Calculated properties

Formula & Space group & Case & Method & Remark & Result & measured \\
\hline
CrBr2 & C2/m & - & optB86b-vdW & - & largest atomic spin magnetic moment 3.715 μB & - \\
AgNiI4 & C2 & applied [010]–[100] shear of +1.5% & DFT (PBEsol) & - & largest atomic spin magnetic moment 1.114 μB; E_strain 0.108 meV/atom; shear stress 0.088 GPa & - \\
PoSe3 & Im-3m & +2.25% (001) biaxial strain, out-of-plane dimension fixed & r2SCAN meta-GGA & - & theoretical bandgap energy 0.00 eV & - \\
K2PdF6 (potassium hexafluoropalladate(IV)) & Fm-3m & - & r2SCAN meta-GGA & - & K_0 24 GPa & - \\
β-tin monosulfide & - & - & HSE06 hybrid DFT & - & theoretical bandgap energy 0.71 eV & SnS (orthorhombic): band gap 1.09 eV (indirect, bulk) \\
ordered Mg0.5Zn0.5Co2S4 & F-43m & - & HSE06 hybrid DFT & - & theoretical bandgap energy 1.79 eV & - \\
PbAs & P-3m1 & - & r2SCAN+rVV10 & - & theoretical bandgap energy 0.00 eV & - \\
Ti2NiZn5 & I4/mmm & ε_biax = +1% in the (110) plane & r2SCAN+rVV10 & - & theoretical bandgap energy 0.00 eV & - \\
Cs2RbAsF6 & Fm-3m & ε_biax = -2.4% in the (110) plane & r2SCAN meta-GGA & - & cell volume per atom 20.4 Å³ per atom & - \\
AlGa3PAs2Sb & P1 & - & GFN1-xTB (tight binding) & - & cell volume per atom 24.1 Å³ per atom & - \\
Sc2NiGa & P4/mmm & - & MACE-MPA-0 (machine-learned potential) & - & lowest ω_opt(Γ) (< 0 if imaginary) 92.89 cm^-1 & - \\
Ta3WB4 & P-1 & - & DFT-LDA & - & DOS near E_F (about ±0.4 eV) 0.284 states/eV per atom & - \\
SrZnBiH & P3m1 & - & optPBE-vdW & without LO-TO splitting & top zone-centre optical mode 1191 cm^-1 & - \\
Rh2AgGe & P4/mmm & ordered P4/mmm structure with 67% unlike-atom pairs & RPA@r2SCAN & - & energy relative to the Fm-3m ordering 75.62 meV/atom & - \\
Fe3Pt4In & Pmmm & - & r2SCAN meta-GGA & - & cell volume per atom 14.8 Å³ per atom & - \\
InSb3S2Te4 & Pm & +2% (001) biaxial strain, out-of-plane dimension fixed & evGW@r2SCAN & - & theoretical direct gap E_g,dir 1.119 eV & - \\